[DFT-r2SCAN] tetragonal SiO2 (space group No. 141) (remark: doubtful: it includes the strain energy of another functional's geometry): ΔE relative to P1 = 158.5 meV atom⁻¹